Computed values

compound & symmetry & system & functional & remark & result \\
\hline
bare (0001)-oriented β-Si$_{3}$N$_{4}$ surface & - & Si atom (in Cl2Si; bonded to 2 Cl, and to 3 N of the surface) of the adsorbed product of the step SiCl3* → SiCl2* + Cl* (earlier: Si2Cl6 dissociates at its bond to SiCl3; SiCl3 = trichlorosilyl), coverage 0.67 per nm² & PBEsol ΔSCF on r2SCAN+rVV10 geometries & not checked against measurements; the surface is metastable, as it has a lower form; the product may have lower forms & Si 2p3/2 binding energy shift relative to Si bonded to 3 Cl and Si in gas-phase Si$_{2}$Cl$_{6}$ -0.21 eV \\
HfO2 & Pca21 & C on O's site next to C on O's site, charge +1, spin 1/2, on the O site with 4 Hf at a mean 2.18 Å and the O site with 4 Hf at a mean 2.18 Å, about C1 symmetry, nucleus: C with 1 C at 1.31 Å and 4 Hf at 2.26 to 2.86 Å, part of the defect, 1.31 Å from the atom with the most spin & r2SCAN on HSE06 geometries & the electron may be partly the host's own; in a test radical the isotropic part was over 25% off the all-electron value & isotropic ¹³C hyperfine coupling constant 2.20 MHz; dipolar ¹³C hyperfine coupling constant T (A∥ = a$_{iso}$ + 2T) 22.2 MHz \\